Simulation summary

Compound & System & Theory & Remark & Quadrupole coupling C_Q of ¹¹⁵In [MHz] \\
\hline
amorphous InGaZnO_x (In/Ga/Zn molar ratio 2/1/1) & In atom (bonded to 4 O; to 6 O without the defect; 2.68 Å from the defect) at an O vacancy (charge +2; the missing O was bonded to 2 In and 1 Ga; nearest metals In at 2.2 Å, Ga at 2.7 Å, Zn at 2.7 Å, In at 2.7 Å and Zn at 3.0 Å) & HSE06 on r²SCAN geometries & such values missed their lab check, which had only other elements; a learned potential made the glass & 281 \\